Task: estimate the r2SCAN+rVV10 result for the reaction Ru(chd)(CO)3 → C9H7O3Ru* + H* (by C-H scission; Ru(chd)(CO)3 = tricarbonyl(1,3-cyclohexadiene)ruthenium) at a full inhibitor layer of butylphosphonic acid (bound by BuPO3H2 → PC4H10O3* + ½ H2; 5.7 per nm²), less one molecule per cell, on bare ruthenium(0001) (1.57 nm² cell) (remark: not checked against measurements; the reference layer relaxed to a lower form).
Answer: ΔE, separated reactants → adsorbed products 1.54 eV

Q: What does HSE06-D3(BJ)//r2SCAN+rVV10 give for the reaction O-H* + Hf(NMe2)4 → O-Hf(NMe2)3* + HNMe2 (with further changes of bonds; Hf(NMe2)4 = tetrakis(dimethylamido)hafnium) on amorphous WO3 with 4.1 OH per nm² (a model of tungsten's native oxide) (1.46 nm² cell) (remark: not checked against measurements; includes a surface proton's move; one patch of a glass that a learned potential made; other bonds change too)?
A: The overall reaction energy, separated reactants to separated products is -3.32 eV.